First-principles data

* AuIn3Sr (I4mm, tetragonal): SevenNet-0 (machine-learned potential) enthalpy of formation -0.45 eV/atom
* CsRb3Gd4Te8 (R-3m): DFT (PBEsol) enthalpy of formation -1.39 eV/atom